Crystal; Case; Functional; Remark; Result
substitutional Ga on the Al site near the interface of Al2O3 on GaN(0001); 4.9 Å deep in a-Al2O3 on N-face GaN (000-1), interface 2, 5 O neighbours; HSE06; "one site in one model; one charge is only metastable; includes a wider rearrangement of the stack; not converged with the cell's size; this method missed its lab check; includes rebonding"; "Franck–Condon (vertical) charge transition level, -2 → -1, above the GaN valence band edge 1.90 eV; ionic relaxation energy in charge state -1 after a vertical transition from charge state -2 1.46 eV; mass-weighted structural difference between the equilibrium geometries in charge states -1 and -2 4.7 amu^½ Å"
Ga-vacancy defect near the interface of a pseudomorphically strained Al0.5Ga0.5N epilayer on GaN(0001); 1.0-Å depth in Al0.5Ga0.5N relative to interface 2, where Al0.5Ga0.5N meets the (000-1) N-face of GaN, 4 bonds to N; HSE06; "one site in one model; a metastable level; the defect moves or rebonds away from this site; this method missed its lab check; includes rebonding"; "Franck–Condon (vertical) charge transition level, +3 → +2, above the GaN valence band edge 2.09 eV; ionic relaxation energy in charge state +2 after a vertical transition from charge state +3 1.15 eV; Franck–Condon (vertical) charge transition level, +2 → +3, above the GaN valence band edge -0.26 eV; ionic relaxation energy in charge state +3 after a vertical transition from charge state +2 1.21 eV; mass-weighted structural difference between the equilibrium geometries in charge states +3 and +2 4.3 amu^½ Å"
a Ga vacancy near the interface of SiO2 on GaN(1-100); 6.3 Å into the GaN from interface 1, at a site bonded to 4 N; HSE06; "one site in one model; the defect moves or rebonds away from this site; this method missed its lab check; includes rebonding"; "Franck–Condon (vertical) charge transition level, +4 → +3, above the GaN valence band edge 1.14 eV; ionic relaxation energy in charge state +3 after a vertical transition from charge state +4 1.14 eV; Franck–Condon (vertical) charge transition level, +3 → +4, above the GaN valence band edge -0.69 eV; ionic relaxation energy in charge state +4 after a vertical transition from charge state +3 0.69 eV; mass-weighted structural difference between the equilibrium geometries in charge states +4 and +3 7.5 amu^½ Å"